Computed values

Within PBEsol, Ca$_{6}$Cu$_{14}$MgZn$_{2}$Ag (R3m) is found to have an E$_{f}$ of -0.12 eV/atom.
Ga$_{3}$Al$_{2}$N$_{2}$P$_{3}$ (Cm) was studied in HSE06 (remark: doubtful: it includes the strain energy of another functional's geometry), where its E$_{f}$ equals -0.55 eV/atom.
Sc$_{3}$Zn$_{2}$In (P4/mmm) was studied in PET-OMat-S (machine-learned potential), where its E$_{f}$ equals -0.41 eV/atom.
Hf$_{3}$C$_{2}$N (P$\bar{3}$m1) was studied in PET-OMAD-S (machine-learned potential), where its E$_{f}$ equals -1.39 eV/atom.
Within HSE06, BaCa4Te5 (C2/m) is found to have an E$_{f}$ of -1.86 eV/atom.
FrCuAs (C2/m) was studied in r2SCAN+D3(BJ)-ATM+SOC (remark: doubtful: it includes the strain energy of another functional's geometry), where its E$_{f}$ equals -0.32 eV/atom.
Sc2InAlC (P4/mmm) was studied in HSE06, where its E$_{f}$ equals -0.58 eV/atom.
Within r2SCAN+D3(BJ), a 2D form of In$_{5}$Ga$_{3}$Te$_{4}$Se$_{4}$ (Cm) (number of layers: 1) is found to have an E$_{f}$ of -0.38 eV/atom.
Within PBEsol, HfTa$_{3}$Pt$_{4}$Si$_{4}$ (Pm) is found to have an E$_{f}$ of -0.87 eV/atom.
Within SevenNet-0 (machine-learned potential), Sr$_{2}$ScBiO$_{6}$ (P2$_{1}$/c) is found to have an E$_{f}$ of -2.47 eV/atom.
Co3Al4 (R3m) was studied in HSE06 (remark: doubtful: it includes the strain energy of another functional's geometry), where its E$_{f}$ equals -0.12 eV/atom.
Within PBEsol, HfZr$_{3}$Ti$_{4}$Mn$_{4}$Ru$_{4}$ (P$\bar{4}$3m) is found to have an E$_{f}$ of -0.41 eV/atom.